| Formula | System | Method | Result |
|---|---|---|---|
| solid Ti(C4H10Se)2Cl4 (C4H10Se has SMILES CC[Se]CC) | molecular crystal, space group P21/c, 4 formula units per primitive cell | rev-vdW-DF2 | Ti-Cl bond length (avg.) 2.277 Å; Ti-Se bond length (avg.) 2.781 Å; minimum intermolecular Cl–H distance 2.76 Å; minimum intermolecular Cl–C distance 3.53 Å; smallest intermolecular H–H separation 2.38 Å |
| solid Ti(C5H4tBu)2Cl2 | molecular lattice, space group P21, primitive-cell Z = 2 | rev-vdW-DF2 | Ti-Cl bond length (avg.) 2.368 Å; Ti-C bond length (avg.) 2.410 Å; minimum intermolecular Cl–H distance 2.52 Å; minimum intermolecular C–H distance 2.63 Å; smallest intermolecular H–H separation 2.18 Å |